Calculated properties

With r²SCAN, we obtain for SnGe2 (P-3m1) (-0.5% biaxial strain in the (0001) plane) a theoretical Eg of 0.00 eV. Calculations on ordered AlAs0.2Sb0.8 (R3m, rhombohedral) (-0.8% biaxial strain in the (0001) plane) with HSE yield a theoretical Eg of 1.11 eV. With DFT-LDA, we obtain for the Mg-Pt-Rh-Cu compound Mg2PtRhCu4 (I4/mmm, tetragonal) a theoretical Eg of 0.00 eV. With mTASK, we obtain for ordered In0.75Ga0.25Se0.75S0.25 (R3m, rhombohedral) (+1.5% shear strain between [1-100] and [0001]) a theoretical Eg of 1.76 eV. With GGA-PBEsol, we obtain for the Sc-Co-Ga compound Sc3Co2Ga (P4/mmm, tetragonal) a theoretical Eg of 0.00 eV. With r2SCAN+D3(BJ), we obtain for Sr2ZnO3 (Pnma) a theoretical Eg of 3.29 eV. Calculations on NiCoSe2 (R-3m) with AM05 yield a theoretical Eg of 0.00 eV. With N12-SX, we obtain for Hf2 Se3 Te3 Ti1 (P3m1, trigonal) a theoretical Eg of 0.00 eV. Calculations on Co4 Gd1 La1 Lu2 Si4 (Imm2, orthorhombic) with HISS (remark: doubtful: the cell isn't fully relaxed) yield a theoretical Eg of 0.00 eV. Calculations on the hafnium nickel silicide HfNiSi4 (R-3m, rhombohedral) (on the lattice of TiNiSi4) with HSE12s yield a theoretical Eg of 0.00 eV. Calculations on K4Na2AsSb (P-6m2) with HSE yield a theoretical Eg of 0.75 eV. With SOGGA, we obtain for the Y-Au-Zn compound YAu2Zn3 (P6/mmm, hexagonal) a theoretical Eg of 0.00 eV. Calculations on ordered Hf0.5Zr0.5S1.5Te0.5 (Cm, monoclinic) (+1.5% biaxial strain in the (100) plane) with r2SCAN+SOC yield a theoretical Eg of 0.31 eV. Calculations on the Co-Pt-Pd compound CoPt2Pd2 (I4mm, tetragonal) with HSE yield a theoretical Eg of 0.00 eV. With SCAN, we obtain for NbRuIrCo (Pmmm) (at 1.5 GPa) a theoretical Eg of 0.00 eV. Calculations on C3 Ge1 Si4 (P-43m, cubic) (at 8 GPa) with HSE yield a theoretical Eg of 0.00 eV.